Within r²SCAN, Ga$_{2}$Al$_{2}$BP$_{5}$ (space group Cm) is found to have a strong-absorption onset (α = 10 μm⁻¹) of 3.446 eV, a reflectivity at 589 nm of 28.51 %, a n at 589 nm of 3.290, a 589 nm extinction coefficient of 0.043, a n at 193 nm of 1.702 and a 193 nm extinction coefficient of 3.048.
Within B1WC, Cu$_{2}$HfSeS$_{2}$ (space group P2$_{1}$/m) is found to have a strong-absorption onset (α = 10 μm⁻¹) of 2.692 eV, a reflectivity at 589 nm of 28.00 %, a n at 589 nm of 3.238, a 589 nm extinction coefficient of 0.165, a n at 193 nm of 2.056 and a 193 nm extinction coefficient of 1.359.